First-principles data

At the DFT-PBEsol level, Ag10P2S8I3Cl in Cm shows an electron effective mass m* of 0.18 m₀.
At the GFN1-xTB (tight binding) level, ordered Na0.5Li0.5Ag3I4 in F-43m, cubic shows an electron effective mass m* of 0.31 m₀.
At the DFT-r2SCAN level, a nanosheet of ordered In0.5Ga0.5Se0.5Te0.5 in R3m, rhombohedral (1 ML) (remark: doubtful) shows an electron effective mass m* of 0.17 m₀.
At the DFT-r2SCAN level, a sheet of β-TeO2 in Pbca (1 layer) shows an electron effective mass m* of 0.53 m₀.